Calculated properties

r²SCAN run on Li2PtO3 [C2/m] finished: elastic constant (C11) = 232 GPa, elastic constant (C12) = 96.4 GPa, elastic constant (C13) = 62.2 GPa, elastic constant (C22) = 231 GPa, elastic constant (C23) = 61.8 GPa, elastic constant (C33) = 173 GPa
r2SCAN+U run on FeAuO3 (iron gold oxide) [C2/m] finished: elastic constant (C11) = 179 GPa, elastic constant (C12) = 149 GPa, elastic constant (C13) = 89.0 GPa, elastic constant (C22) = 354 GPa, elastic constant (C23) = 86.0 GPa, elastic constant (C33) = 233 GPa